Calculated properties

Within r2SCAN molecular dynamics, the C PKA in C (Fd-3m, no. 227) ([-1 -0.32 -0.49] recoil in a 184-atom cell at 0 K, 4-fold C coordination, launched 54° from the vector to a bonded neighbour, initial line of flight passing 0.4 Å from the C atom 2.9 Å ahead) is found to have a maximum kinetic energy of any atom other than the PKA at a recoil energy of 39.1 eV of 10.8 eV and a maximum kinetic energy of any atom other than the PKA at a recoil energy of 42.8 eV of 13.7 eV.